Within DFT-r2SCAN, C1 Mn2 Mo1 (Pnma) is found to have a mass density of 8.31 g/cm^3, a cohesive energy E_c of 4.88 eV/atom and a density of states at the Fermi energy of 0.482 per eV per atom. Within r2SCAN+rVV10, Mg1 Te3 Zr1 (C2/m) is found to have a net spin moment of 0.0 μB per atom. Al3 Mo2 Sr3 (Cmcm) was studied in DFT-r2SCAN, where its mass density equals 3.69 g/cm^3, its formation energy with respect to competing phases equals 61 meV per atom, its cohesive energy E_c equals 3.61 eV/atom and its density of states at the Fermi energy equals 0.49 per eV per atom. C1 Cr1 Mn1 Ti1(0 0 1) surface (P4/nmm) was studied in DFT-PBEsol, where its electron work function equals 4.1 eV. Mn6 O12 Te1 (R-3) was studied in DFT-r2SCAN, where its calculated minimum vertical gap between the valence and conduction bands equals 0.60 eV. xenon dibromide (Pmma) (spin-paired calculation) was studied in r2SCAN+rVV10, where its E_form equals -0.1 eV/atom. Within HSE06, with r2SCAN's spin-orbit correction, chalcopyrite copper aluminum diselenide (light: 450, lifetime: 1, gap: HSE06, bands: semilocal) is found to have a calculated band gap E_g in the photovoltaic cell of 2.31 eV. When CuAlSe2 (I-42d) is measured, the band gap is 2.7 eV (chalcopyrite, 298 K). Au1 Bi1 Cd2 S4 (Cmmm) was studied in DFT-r2SCAN, where its net spin moment equals 0.0 μB per atom.